Calculated properties

With r2SCAN, we obtain for 3C-SiC (F-43m) with Mn on 3.12% of the C sites (1.5×10²¹ cm⁻³) (periodic array of neutral dopants, at the undoped r2SCAN lattice, site symmetry m, no spin-orbit coupling) (remark: not checked against measurements; another form is close in energy, and other methods may prefer it; the valence band edge is ill-defined) a calculated mean energy of the lowest majority-channel dopant-induced gap band relative to the valence-band maximum of 0.51 eV, a calculated E_min(IB, majority spin) − E_VBM for the lowest in-gap impurity band of 0.34 eV, a calculated top of the lowest majority-spin impurity-derived gap band above E_v of 0.66 eV, a filling fraction of the lowest in-gap impurity band in the majority spin channel of 100 %, a localization on Mn of the lowest majority-spin impurity band in the gap of 69 % and a percentage of the lowest majority-spin in-gap impurity band on the neighbors of Mn of 6 %. Calculations on 3C-SiC (F-43m) with Tl on 3.12% of the C sites (1.5×10²¹ cm⁻³) (periodic array of neutral dopants, at the undoped r2SCAN lattice, no spin-orbit coupling) with HSE06 on r2SCAN geometries (remark: not checked against measurements) yield a calculated mean energy of the lowest majority-channel dopant-induced gap band relative to the valence-band maximum of 1.32 eV, a calculated E_min(IB, majority spin) − E_VBM for the lowest in-gap impurity band of 1.32 eV, a calculated top of the lowest majority-spin impurity-derived gap band above E_v of 2.06 eV, a filling fraction of the lowest in-gap impurity band in the majority spin channel of 100 %, a localization on Tl of the lowest majority-spin impurity band in the gap of 32 % and a percentage of the lowest majority-spin in-gap impurity band on the neighbors of Tl of 27 %.